Computed values

Compound & Space group & Case & Theory & Result \\
\hline
cubic Mo$_3$Co & Pm-3n & - & r²SCAN-L & D(E) averaged from about 0.4 eV below to about 0.4 eV above E$_F$ 1.023 states/eV per atom; spin polarization ratio near the Fermi energy -19.56 %; highest spin magnetic moment among all atomic sites 1.193 Bohr magnetons \\
tetragonal CaZn$_2$AlSi & I-4m2 & Va$_{\mathrm{Ca}}^{0}$ defect, 25-atom cell & PBEsol & D(E) averaged from about 0.4 eV below to about 0.4 eV above E$_F$ 0.280 states/eV per atom \\
hexagonal Fe$_3$GaSi$_2$ & P6/mmm & - & r2SCAN & D(E) averaged from about 0.4 eV below to about 0.4 eV above E$_F$ 0.447 states/eV per atom; spin polarization ratio near the Fermi energy -33.37 %; highest spin magnetic moment among all atomic sites 1.714 Bohr magnetons \\
tetragonal Sr$_2$IrPt$_3$Ge$_4$ & P-4m2 & Sr$_{\mathrm{i}}^{0}$ defect, 30-atom cell & r2SCAN & D(E) averaged from about 0.4 eV below to about 0.4 eV above E$_F$ 0.375 states/eV per atom \\
Co3Cu2 & Cm & - & PBEsol & D(E) averaged from about 0.4 eV below to about 0.4 eV above E$_F$ 1.018 states/eV per atom; spin polarization ratio near the Fermi energy -61.40 %; highest spin magnetic moment among all atomic sites 1.614 Bohr magnetons \\
RhPd2In4 & I4/mmm & neutral Rh vacancy, 28-atom cell & vdW-DF3-opt2 & D(E) averaged from about 0.4 eV below to about 0.4 eV above E$_F$ 0.456 states/eV per atom \\
orthorhombic TiCo$_6$Al$_5$ & Cmmm & Va$_{\mathrm{Al}}^{0}$ defect (site 3 of 3), 36-atom cell & vdW-DF2 & D(E) averaged from about 0.4 eV below to about 0.4 eV above E$_F$ 0.485 states/eV per atom \\
trigonal Zr$_4$S$_2$Se$_5$Te & P3m1 & Sb$_{\mathrm{Te}}$ defect, 1 in 4 & r2SCAN & D(E) averaged from about 0.4 eV below to about 0.4 eV above E$_F$ 0.171 states/eV per atom \\
WC-type molybdenum phosphide & - & Ru$_{\mathrm{Mo}}$ defect, 1 in 27 & HSE06 & D(E) averaged from about 0.4 eV below to about 0.4 eV above E$_F$ 0.296 states/eV per atom \\
tetragonal Sc$_{10}$HfZrAg$_8$ & I4/mmm & - & PBEsol & D(E) averaged from about 0.4 eV below to about 0.4 eV above E$_F$ 1.080 states/eV per atom; energy relative to the composition-weighted average of Sc$_5$HfAg$_4$ and Sc$_5$ZrAg$_4$ in their P4/mmm forms 0.316 meV/atom \\
TaNb2WS8 & Imm2 & - & optB88-vdW & D(E) averaged from about 0.4 eV below to about 0.4 eV above E$_F$ 0.565 states/eV per atom \\
orthorhombic MoIr$_2$Co & Amm2 & Va$_{\mathrm{Ir}}^{0}$ defect (site 2 of 3), 32-atom cell & BEEF-vdW & D(E) averaged from about 0.4 eV below to about 0.4 eV above E$_F$ 0.779 states/eV per atom; spin polarization ratio near the Fermi energy 1.96 %; highest spin magnetic moment among all atomic sites 0.798 Bohr magnetons \\